Calculated properties

[r²SCAN+rVV10] rearranged form of bare monoclinic HfO2(001), after replacing 5.7 O per nm² by S, surface area of 1.05 nm² per cell (remark: a rebuilt layer, which a real surface needn't reach): mean Bader charge before modification of surface Hf bonded to 2 S of the added atoms = 2.65 e, mean atoms-in-molecules (AIM) Bader charge after the modification for surface Hf having 2 added S in its coordination shell = 2.52 e, mean Hf–O back-bond length before modification, for back bonds that stay intact, surface Hf bonded to 2 of the added S = 2.138 Å, average backbond length to O after the modification for surface Hf bound to 2 of the added S (intact backbonds only) = 2.137 Å